We ran DFT-r2SCAN on trigonal Th₂N₂S [P3̄m1] and found that its shear modulus is 66 GPa and its Young's modulus is 169 GPa.
When tetragonal DyIrSi₃ [I4mm] is calculated with DFT-r2SCAN, the shear modulus is 66 GPa and the Young's modulus is 170 GPa.
We ran DFT-r2SCAN on orthorhombic NiSi₂ [Pnnm] and found that its shear modulus is 70 GPa and its Young's modulus is 181 GPa.
We ran DFT-r2SCAN on BaY2BeO5 [I4/mcm] and found that its shear modulus is 94 GPa and its Young's modulus is 235 GPa.
We ran DFT-r2SCAN on Li2NiO3 [C2/m] and found that its shear modulus is 91 GPa and its Young's modulus is 223 GPa.
When trigonal Si₃BC₃P [P3m1] is calculated with DFT-r2SCAN, the shear modulus is 188 GPa and the Young's modulus is 433 GPa.
We ran DFT-r2SCAN on MgTiN2 [R-3m] and found that its shear modulus is 170 GPa and its Young's modulus is 405 GPa.
We ran DFT-r2SCAN on cubic RbAu [Fm3̄m] and found that its shear modulus is 5 GPa and its Young's modulus is 13 GPa.